DFT results

Task: estimate the DFT (r2SCAN) result for B_Si + H near the SiO₂/Si(001) interface (d_int = 7.8 Å (in Si, from interface #1)) (remark: one site in one model; not checked against measurements).
Answer: defect binding energy (positive if binding is favorable) relative to H_i placed 7.1 Å inside the Si, with the Fermi energy at the VBM of Si 0.91 eV, energy required to move the bound H to an interstitial site 7.1 Å into the Si when the Fermi level lies at mid-gap of Si 0.91 eV and binding energy relative to interstitial H at a depth of 7.1 Å in the Si (positive if bound) with the Fermi level at the Si conduction band minimum 0.54 eV